DFT-HSE06 predicts that AlNiLa₃S₇ [P6₃, #173] (remark: not the ground state) has a calculated largest spacing between adjacent energy levels near the Fermi level of 2.679 eV, a calculated gap between the highest occupied and lowest unoccupied levels of 2.679 eV and a largest local magnetic moment (spin contribution) of 1.558 μB.
HISS gives Rh₃Y₂Mg [P-3m1, #164] a calculated VBM–CBM gap of 0.00 eV.
MVS predicts that strontium hydride iodide (SrHI) [P4/nmm, #129] has a calculated VBM–CBM gap of 4.22 eV.
r2SCAN-L gives GaInAs₂ [I-42m, #121] a calculated largest spacing between adjacent energy levels near the Fermi level of 0.227 eV and a calculated gap between the highest occupied and lowest unoccupied levels of 0.227 eV. As measured, Ga0.5In0.5As (alloy, F-43m) has a band gap of 0.72 eV (polycrystal, 300 K, direct, n = 5e16 to 2.5e18 cm-3, photoconductivity).
DFT-HSE06 gives Fe₃Ti₂As₂ [R3m, #160] a calculated largest spacing between adjacent energy levels near the Fermi level of 1.726 eV and a calculated gap between the highest occupied and lowest unoccupied levels of 1.726 eV.
MS0 predicts that NiCs₂H₄ [I4/mmm, #139] (remark: doubtful: it includes the strain energy of another functional's geometry) has a ΔE_f of -0.27 eV/atom.
DD-r2SCANH predicts that As substituting for N (site 5 of 6) in Sc2GaAl3N6 [P3m1] (1 in 24) has a calculated largest spacing between adjacent energy levels near the Fermi level of 1.543 eV and a calculated gap between the highest occupied and lowest unoccupied levels of 1.543 eV.
HSE12s gives Al₈AgNi₆Pt [Cmmm, #65] an average DOS within approximately ±0.4 eV of the Fermi level of 0.280 states/eV per atom.